* NbNi2 (Cmcm): MACE-MPA-0 (machine-learned potential) volume 13.4 Å³ per atom
* Mg2CuInSe4 (Cm): r²SCAN+rVV10 volume 25.1 Å³ per atom
* Y2TeSeF2 (C2/m), +0.5% (010) biaxial strain: LDA volume 21.5 Å³ per atom
* HfCdGa2 (P4/mmm): MS-PBEl volume 17.9 Å³ per atom